crystal	case	theory	remark	thickness above which it is more stable than the rutile (P42/mnm) phase (at that phase's density) [nm]
free film of brookite (Pbca) TiO2	with water at a chemical potential of -1.5 eV from a free molecule's energy at 0 K, from bulk and surface energies alone	PBEsol on r2SCAN+rVV10 geometries	the same calculation in r2SCAN+rVV10 missed its lab check; probably wrong, as the bulk phases come out in the wrong order	2.3